Computed values

- elementary step MoO(OH)* + H* → MoO* + H2O* on β-Mo2N(001) with mixed Mo/N termination: harmonic transition-state theory on optB88-vdW//rev-vdW-DF2 (remark: the same calculation in rev-vdW-DF2 missed its lab check on barriers; the program warned about an electronic state; the saddle is only one stage's, and another may be higher; DFT didn't follow the whole path) log10 k_fwd (s⁻¹ per site, unit coverages) at 200 °C -11.5, log10 k_fwd (s⁻¹ per site, unit coverages) at 300 °C -7.2, log10 k_fwd (s⁻¹ per site, unit coverages) at 400 °C -4.2, lg(k_rev/s⁻¹) at 300 °C, site-normalised, unit coverages 10.4
- SiHF3/C54-TiSi2(131) (Si/Ti-terminated, axis convention a < b < c): r2SCAN+rVV10//rev-vdW-DF2 (remark: the same calculation in rev-vdW-DF2 missed its lab check; some starts fell apart, so it may be short-lived) adsorption energy (negative values indicate binding) -1.36 eV, formation energy taking HF(g), SiH4(g) and H2(g) as reference states -5.52 eV